Computed values

At the r2SCAN meta-GGA level, the W(In)–O(i) pair in GaInO4Zn (P2/m, monoclinic) (ordered cation arrangement, at the In site with 6 O nearest neighbours, mean distance 2.19 Å, net magnetization 0 μB in charge state +1 and 1 μB in charge state 0, metastable structure in charge state +1) (remark: one charge would lose its carrier to a band; such barriers missed their lab check, and real ones can be far lower) shows a ΔE_b for electron capture, q = +1 (classical, from potential energy curves along the configuration coordinate) of 0.29 eV and an E_b,p (classical, CC diagram, q = 0 before capture) of 0.34 eV.